Simulation summary

Q: What does r2SCAN with independent particles and HSE06's gap, at 589 nm give for triclinic Rb4NaGeO3N2H3 (No. 2) (gap: HSE06, wavelength: 589, thickness: 500)?
A: The index of refraction at λ = 589 nm (if hν is below the direct bandgap) is 1.68 and the birefringence Δn at 589 nm for a photon energy below the direct gap is 0.041.